Task: estimate the r²SCAN on HSE06 geometries result for the Ge–Hf complex (Ge_Al–Hf_Al) in AlN (charge +1, spin 1/2, about C1 symmetry, nucleus: Al with 4 N at 1.87 to 1.90 Å, 3.15 Å from the atom with the most spin) (remark: this charge is never the stable one).
Answer: quadrupole coupling eQVzz/h of ²⁷Al -2.72 MHz and net spin on the atom (in its Voronoi cell) 0.010 electrons

Q: What does PBEsol on HSE06 geometries give for the Mg–N complex (Mg_Al–N_O) in corundum (Al2O3) (charge 0, spin 1, about C1 symmetry, nucleus: Al with 5 O at 1.80 to 1.94 Å and 1 N at 2.25 Å, 2.25 Å from the atom with the most spin)?
A: The quadrupole coupling eQVzz/h of ²⁷Al is 3.73 MHz and the net spin on the atom (in its Voronoi cell) is 0.017 electrons.